Calculated properties

Compound & Space group & Functional & Interband imaginary permittivity ε″ at 0.5 eV & Interband imaginary permittivity ε″ at 0.75 eV & Interband imaginary permittivity ε″ at 1 eV & Interband imaginary permittivity ε″ at 1.25 eV & Interband imaginary permittivity ε″ at 1.5 eV & Interband imaginary permittivity ε″ at 2 eV \\
\hline
tetragonal Ag₃La₄ & I4/mmm, No. 139 & r2SCAN meta-GGA & 48 & 41 & 32 & 32 & 26 & 18 \\